monoclinic Ba₄Cd₂BiAsSb₂ in Pm by AM05 (remark: doubtful: it includes the strain energy of another functional's geometry) => formation enthalpy -0.80 eV atom⁻¹
rhombohedral ordered Ga₀.₆Al₀.₄As₀.₈Sb₀.₂ in R3m by r²SCAN => formation enthalpy -0.46 eV atom⁻¹
tetragonal ZnIn₂SnN₄ (zinc indium tin nitride) in I4̄ by AM05 (remark: doubtful: it includes the strain energy of another functional's geometry) => formation enthalpy 0.04 eV atom⁻¹
rhombohedral V₃Mo₃Si₂ (vanadium molybdenum silicide) in R32 by LAK => formation enthalpy -0.47 eV atom⁻¹
trigonal Y₃Sb₂Te in P3̄m1 by DFT-LDA => formation enthalpy -1.33 eV atom⁻¹
trigonal ordered RuTa₀.₅Nb₀.₅N₂ in P3m1 by WC (remark: doubtful: it includes the strain energy of another functional's geometry) => formation enthalpy -0.29 eV atom⁻¹
rhombohedral LaScSbTe in R3m by MACE-MPA-0 (machine-learned potential) => formation enthalpy -1.26 eV atom⁻¹
orthorhombic TiAgB (titanium silver boride) in Cmcm by r²SCAN+SOC => formation enthalpy -0.52 eV atom⁻¹
cubic intermetallic PdCu₄Bi in F4̄3m by GGA-PBEsol => formation enthalpy 0.02 eV atom⁻¹
hexagonal RbAlSi (rubidium aluminum silicide) in P6̄m2 by GGA-PBEsol => formation enthalpy 0.01 eV atom⁻¹
tetragonal BeMgSi₂As₄ in I4̄2m by r²SCAN+SOC => formation enthalpy -0.29 eV atom⁻¹
orthorhombic ordered CuIn₀.₅Ga₀.₅SeS in Fmm2 by DFT-LDA => formation enthalpy -0.50 eV atom⁻¹
orthorhombic Pb₇HgTe₈ (lead mercury telluride) in Pmmm by r²SCAN+rVV10 (remark: doubtful: it includes the strain energy of another functional's geometry) => formation enthalpy -0.42 eV atom⁻¹
rhombohedral SbScF₆ in R3̄ by revTPSS (remark: doubtful: it includes the strain energy of another functional's geometry) => formation enthalpy -3.06 eV atom⁻¹
CuGaO2 in Pna21 by optB88-vdW (remark: doubtful: it includes the strain energy of another functional's geometry) => formation enthalpy -1.38 eV atom⁻¹
orthorhombic ordered Mg₀.₇₅Zn₀.₂₅S₀.₅Te₀.₅ in Pmm2 by PET-MAD-S 1.6 (machine-learned potential) => formation enthalpy -1.18 eV atom⁻¹
tetragonal ordered HgSn₀.₅Si₀.₅Bi₂ in I4̄ by rSCAN (remark: doubtful: it includes the strain energy of another functional's geometry) => formation enthalpy 0.19 eV atom⁻¹
trigonal CsPdO₆Cl in P312 by GGA-PBEsol => formation enthalpy -0.28 eV atom⁻¹
tetragonal ordered BaSr₀.₅Ca₃.₅Mg in I4mm by r²SCAN => formation enthalpy 0.00 eV atom⁻¹
orthorhombic NbW₂CN₂ in Amm2 by DFT-LDA (remark: doubtful: it includes the strain energy of another functional's geometry) => formation enthalpy -0.69 eV atom⁻¹
hexagonal Ba₃NP in P6₃/mmc by HSE => formation enthalpy -0.77 eV atom⁻¹
AgCu5 in Cmmm by AM05 (remark: doubtful: it includes the strain energy of another functional's geometry) => formation enthalpy 0.06 eV atom⁻¹
V3Nb3Pt2 in R32 by GGA-PBEsol => formation enthalpy -0.40 eV atom⁻¹
hexagonal BaSnTeO₆ in P6̄c2 by HSE (remark: doubtful: it includes the strain energy of another functional's geometry) => formation enthalpy -1.87 eV atom⁻¹